Calculated properties

gaseous HfCl3(NH3), name: amminetrichlorohafnium
functional: binary-encounter-Bethe (BEB) theory on G0W0 levels//ωB97X-D3(BJ)
remark: not checked against measurements
maximum total electron ionization cross section σ_max: 18.6 Å²
peak position of the electron-impact ionization cross section: 67 eV

In2O3 in the amorphous phase, In atom (bonded to 6 O at 2.07 to 2.27 Å), pristine structure from quench run 7
functional: r²SCAN with semicore states
remark: such values missed their lab check, which had only other elements; a learned potential made the glass
¹¹⁵In C_Q: 99 MHz